substitutional Hf on an Ga site near the amorphous HfO2/amorphous InGa3Zn2O8 interface, 1.4 Å into the amorphous InGa3Zn2O8 from interface 1, at a site bonded to 5 O, Fermi level at the VBM of amorphous InGa3Zn2O8, against hcp Hf and α-Ga by HISS (remark: one site in one model; includes a wider rearrangement of the stack; not converged with the cell's size; a hybrid's energy for a metal is a doubtful reference; not checked against measurements) => defect formation energy in charge state +1 -9.35 eV
quartz (SiO2) in P3_221, complex formed by an O self-interstitial and O-site S (O_i–S_O), charge -1, spin 1/2, about C1 symmetry, nucleus: S with 1 Si at 2.09 Å and 1 O at 2.40 Å, part of the defect and with the most spin by r2SCAN on HSE06 geometries (remark: this charge is never the stable one; the isotropic part lacks core polarization) => isotropic ³³S hyperfine constant 36.7 MHz, uniaxial hyperfine constant (A∥ − a)/2 of sulfur-33 74.6 MHz
aluminum vacancy near the Al2O3/Al0.25Ga0.75N(0001) interface, 3.4 Å into the Al0.25Ga0.75N from interface 1 (Ga-face (0001) Al0.25Ga0.75N against Al2O3), site bonded to 4 N by HISS (remark: one site in one model; the defect moves or rebonds away from this site; the same calculation in HSE06 missed its lab check) => defect transition level (+4/+3) above E_V of Al0.25Ga0.75N 0.85 eV
TiO2 (amorphous), reaction Ti-O + CH3OH → Ti-OCH3 + H-O of one molecule with one Ti-O bond, at a typical 1.95 Å bond making Ti–O–Ti angles of 107° and 135°, target Ti bonded to 6 O, leaving O to 3 Ti by PBE0-D3(BJ) on r2SCAN+rVV10 geometries (remark: not checked against measurements; a learned potential made the glass; other bonds change too; the search is unsure in glasses with a metal) => ΔE(free molecule + empty glass → pre-reaction complex) 2.81 eV